Simulation summary

formula	case	theory	remark	total spin magnetization in charge state 0 [Bohr magnetons]	shortest Si-Si distance across the vacancy in charge state 0 [Å]
near-interface C vacancy at nitrided SiO2 on the polar faces of 4H-SiC	5.8 Å into the 4H-SiC from interface 2, the C face, (000-1), of 4H-SiC against nitrided SiO2, at a site bonded to 4 Si	HSE06	one site in one model	0.00	2.66